{"compound": "MgRuZn3", "space_group": "P2/m", "method": "DFT (r2SCAN)", "Ru 4d partial density of states at the Fermi level per eV per Ru atom": 1.03, "Zn 3d partial density of states at the Fermi level per eV per Zn atom": 0.009}
{"compound": "Pd8Au2Se", "space_group": "Imm2", "method": "DFT (r2SCAN)", "Pd 4d partial density of states at the Fermi level per eV per Pd atom": 0.40, "Au 5d partial density of states at the Fermi level per eV per Au atom": 0.20, "Se 4p partial density of states at the Fermi level per eV per Se atom": 0.49}
{"compound": "URh3B", "space_group": "Pm-3m", "method": "DFT (r2SCAN)", "U 6d partial density of states at the Fermi level per eV per U atom": 0.078, "U 5f partial density of states at the Fermi level per eV per U atom": 2.59, "Rh 4d partial density of states at the Fermi level per eV per Rh atom": 0.36, "B 2p partial density of states at the Fermi level per eV per B atom": 0.028}
{"compound": "Cs2AgMnSe4", "space_group": "Fddd", "method": "r²SCAN+rVV10", "Ag 4d partial density of states at the Fermi level per eV per Ag atom": 0.041, "Mn 3d partial density of states at the Fermi level per eV per Mn atom": 0.12, "Se 4p partial density of states at the Fermi level per eV per Se atom": 0.13}